[DFT-r2SCAN] RuBa4O6 [R-3c, no. 167]: maximum on-site magnetic moment = 1.17 Bohr magnetons, magnetization = 0.00 T, magnetic energy difference ΔE = E_other − EFM (lowest-energy other order) = -3 meV per magnetic atom